Calculated properties

crystal; case; theory; remark; result
amorphous Si92Ti8 oxide; -; r2SCAN+rVV10; "a learned potential made the glass; this method failed its lab check; its conductivities tend to be low"; "Allen–Feldman thermal conductivity κAF at T = 100 K 0.463 W m-1 K-1; Allen–Feldman thermal conductivity κAF at T = 150 K 0.641 W m-1 K-1; Allen–Feldman thermal conductivity κAF at T = 200 K 0.763 W m-1 K-1; Allen–Feldman thermal conductivity κAF at T = 250 K 0.851 W m-1 K-1; Allen–Feldman thermal conductivity κAF at T = 400 K 1.01 W m-1 K-1; Allen–Feldman thermal conductivity κAF at T = 500 K 1.06 W m-1 K-1"
amorphous Te69Sb31; -; r2SCAN with HSE06's shift; a learned potential made the glass; real part of the refractive index at 1550 nm 5.055
amorphous Sc0.4O0.6; interstitial Ag (Ag_i), averaged over sites, Fermi level at the valence band maximum, referenced to fcc Ag; r2SCAN; "the same calculation in HSE06 failed its lab check; a learned potential made the glass"; "formation energy E^f[X^q] at q = +3 -0.67 eV; formation energy E^f[X^q] at q = +2 0.03 eV; formation energy E^f[X^q] at q = +1 0.51 eV; formation energy E^f[X^q] at q = 0 3.99 eV; formation energy E^f[X^q] at q = -1 7.05 eV"
amorphous CaO-Al2O3-SiO2 (37.1 mol% SiO2 and 19.8 mol% Al2O3, balance CaO); -; r2SCAN+rVV10; a learned potential made the glass; mass density ρm 2.82 g/cm³